Calculated properties

[RPBE//rev-vdW-DF2] CF3C(O)O/Cu(111) adsorption system (remark: the same calculation in rev-vdW-DF2 missed its lab check): formation energy ΔEf with respect to gaseous H2O, CH4, HF and H2 = 5.30 eV
[transition-state theory on HSE06-D3(BJ)//r2SCAN+rVV10] Si(111), with one H on each top Si atom, etch step (*Si)GeH(OH)2 + HF(g) → *SiH + GeHF(OH)2(g) (HF breaking the last Ge-Si back bond), 1.15 nm² cell (remark: r2SCAN+rVV10 missed its lab check on barriers): log10 of the rate per empty site in s⁻¹ for gas-phase reactant at 1 Torr crossing the barrier at 25 °C = -23.0, log10 of the rate per empty site in s⁻¹ for gas-phase reactant at 1 Torr crossing the barrier at 250 °C = -12.1, log10 of the rate per empty site in s⁻¹ for gas-phase reactant at 1 Torr crossing the barrier at 600 °C = -6.2, log10 of the unimolecular rate constant in s⁻¹ at 25 °C, adsorbed state to transition state = -20.4, log10 of the unimolecular rate constant in s⁻¹ at 250 °C, adsorbed state to transition state = -6.2, log10 of the unimolecular rate constant in s⁻¹ at 600 °C, adsorbed state to transition state = 1.4
[one-shot HSE06 on r2SCAN+rVV10 orbitals and geometries] a free-standing (110) film of 6 cation layers cut from tetragonal (P42/nmc) ZrO2, indexed on a 3.6 × 3.6 × 5.2 Å cell, with 2 × (O replaced by NH) on each face per 26 Å² cell (remark: not checked against measurements; it may have no barrier to the lower form; sensitive to the arrangement of H; only metastable; the k-mesh can miss a band edge): EA (bulk band edge, mean of both faces) = 1.12 eV
[ωB97M-V//ωB97X-D3(BJ)] the gas-phase dissociative ionization e⁻ + Hf(NHMe)(OMe)3 → Hf(NHMe)(OMe)2⁺ + OCH3 + 2 e⁻ (remark: not checked against measurements): thermochemical reaction threshold ΔE(0 K) = 10.84 eV